Simulation summary

| compound | symmetry | case | functional | remark | result | measured |
|---|---|---|---|---|---|---|
| SrCu₂O₄ | I4₁/a | - | DD-RSH-CAM | - | computed maximum bandgap in the neighbourhood of the Fermi energy 3.182 eV; computed highest occupied to lowest unoccupied eigenvalue gap 3.182 eV | - |
| (112̄0)-oriented SrAgCu₂ surface | R3m | 4.3 Å thick | DFT-LDA | doubtful | E_vac − EF 3.58 eV | - |
| Hf₂Ru₆C | Fm3̄m | neutral point defect Ru_Hf, periodic cell with 36 atoms | DFT-LDA | - | density of states within about 0.4 eV of the Fermi energy 0.901 states/eV per atom | - |
| Ti₉NbZn₂ | P4/mmm | neutral point defect V_Ti (site 2 of 4), periodic cell with 24 atoms | hybrid DFT (HSE06) | doubtful: the average over energy may be far from the value at the Fermi level itself, and can even change the other way | density of states within about 0.4 eV of the Fermi energy 0.938 states/eV per atom | - |
| MgCd₂HgTe₄ | I4̄2m | point defect Ga_Hg, 1 of 4 replaced | DFT (r2SCAN) | doubtful | energy of substitution 0.34 eV | - |
| (110)-oriented Pt₄AuCu surface | P4/mmm | 3.9 Å thick | DFT (PBEsol) | - | density of states within about 0.2 eV of the Fermi energy 1.734 states/eV per atom | - |
| SrCaAuAl | Amm2 | neutral point defect Caᵢ, 24-atom supercell, referenced to the pure elements | r2SCAN+SOC | doubtful: it includes the strain energy of another functional's geometry | defect formation energy 1.69 eV | - |
| VAu | P4/nmm | neutral point defect Cᵢ, periodic cell with 32 atoms | DFT (r2SCAN) | - | maximum host-atom displacement Δr_max 0.242 Å | - |
| Co2Ni3Al2 | C2/m | neutral O interstitial, 28-atom cell | hybrid DFT (HSE06) | doubtful: the cells may be in different spin or electronic states, so their differences needn't come from the stated change | density of states within about 0.4 eV of the Fermi energy 0.274 states/eV per atom; DOS spin polarization near EF -13.63 %; total spin magnetic moment of the cell 17.89 Bohr magnetons; highest spin magnetic moment among all atomic sites 2.022 Bohr magnetons | - |
| (112̄0)-oriented V₄InC₂As surface | P6̄m2 | 6.0 Å thick | HISS | - | density of states within about 0.2 eV of the Fermi energy 0.434 states/eV per atom | - |
| SrVP2O8 | C2/m | - | DFT (r2SCAN) | - | highest spin magnetic moment among all atomic sites 0.861 Bohr magnetons | - |
| Cs₄ZnAs₂ | R3̄m | - | hybrid DFT (HSE06) | - | enthalpy of formation -0.50 eV/atom | - |
| CaPtZn₂ | R3m | - | PET-OMat-S (machine-learned potential) | - | bulk modulus B 59 GPa | - |
| Nb4InTe4Se4 | F-43m | (001) surface, 5.5 Å film | DFT (r2SCAN) | - | surface energy per unit area 0.31 J/m² | - |
| (100)-oriented cadmium(II) selenide surface | Pmmn | 10.8 Å thick | HISS | - | computed E_gap 2.51 eV | bulk CdSe (phase not stated): band gap = 1.7 eV (bulk macrocrystals) |
| NaPdPS4 | Fmmm | neutral P-on-S antisite, 28-atom cell | MS2 | - | computed maximum bandgap in the neighbourhood of the Fermi energy 0.723 eV; computed highest occupied to lowest unoccupied eigenvalue gap 0.723 eV | - |
| (110)-oriented Sc₂RuZn₂ surface | I4/mmm | 4.5 Å thick | DFT (r2SCAN) | - | surface energy per unit area 1.40 J/m² | - |
| (001)-oriented Ti₂W₂C₃ surface | C2/m | 15.4 Å thick | hybrid DFT (HSE06) | doubtful: it includes the strain energy of another functional's geometry | surface energy per unit area 2.89 J/m² | - |
| (112̄0)-oriented GaAl₃N₂P₂ surface | P3m1 | 5.2 Å thick | hybrid DFT (HSE06) | - | ionization potential 5.91 eV | - |
| FeCoPBr | Pmm2 | sheet, 4 layers | DFT-LDA | doubtful | E_vac − EF 3.57 eV | - |
| Ti₅In₂ | C2/m | neutral point defect Hᵢ, periodic cell with 28 atoms | DFT (PBEsol) | - | density of states within about 0.4 eV of the Fermi energy 1.086 states/eV per atom | - |
| LiIrBi2O6 | R3 | - | rMS-RPBEl | - | density of states within about 0.4 eV of the Fermi energy 0.450 states/eV per atom | - |
| Rb₂CdZn₂O₄ | C2/m | neutral point defect Oᵢ, periodic cell with 36 atoms | PBEsol0 | - | computed maximum bandgap in the neighbourhood of the Fermi energy 3.348 eV; computed highest occupied to lowest unoccupied eigenvalue gap 3.348 eV | - |
| (100)-oriented NiPS surface | P2₁/c | 11.0 Å thick | PBEsol+DMFT | - | largest paramagnetic-state d-shell local moment at long times 0.154 Bohr magnetons; largest instantaneous d-shell magnetic moment 1.063 Bohr magnetons; QP mass enhancement 1.236 | - |